DFT results

magnesia, titanium-boron pair (Ti_Mg–B_Mg), charge 0, spin 3/2, about C1 symmetry, nucleus: O with 1 B at 1.51 Å, 4 Mg at 2.03 to 2.43 Å and 1 Ti at 2.26 Å, 2.26 Å from the atom with the most spin by HSE06 (remark: a state with opposed spins is lower; the ground state is unsure) -> oxygen-17 hyperfine interaction tensor eigenvalue closest to zero -18.5 MHz, ¹⁷O principal hyperfine coupling constant (middle by magnitude) -20.5 MHz, largest-magnitude principal value of the ¹⁷O hyperfine tensor -26.2 MHz, core-polarisation term of the isotropic ¹⁷O HFCC 1.45 MHz
beta-Ga2O3 (C2/m), Al on Ga's site next to Ca on Ga's site, charge 0, spin 1/2, on the Ga site with 6 O at a mean 2.00 Å and the Ga site with 6 O at a mean 2.00 Å, about C1 symmetry, nucleus: O with 3 Ga at 1.84 to 1.96 Å, 2.89 Å from the atom with the most spin by HSE06 -> oxygen-17 hyperfine interaction tensor eigenvalue closest to zero -0.49 MHz, ¹⁷O principal hyperfine coupling constant (middle by magnitude) -0.67 MHz, largest-magnitude principal value of the ¹⁷O hyperfine tensor -21.3 MHz, core-polarisation term of the isotropic ¹⁷O HFCC 5.62 MHz